First-principles data

## free-standing (011) slab of monoclinic (P21/c) HfO2 with 8 cation layers, 3 HCl adsorbed on each surface per 37 Å² cell
one-shot HSE06 on r2SCAN+rVV10 orbitals and geometries results
remark: not checked against measurements; some molecules are loosely bound and turn easily; sensitive to the arrangement of H; the k-mesh can miss a band edge
IP (average of both sides): 8.92 eV
Eea averaged over the two sides: 3.66 eV
theoretical VBM–CBM gap (counting any surface states): 5.3 eV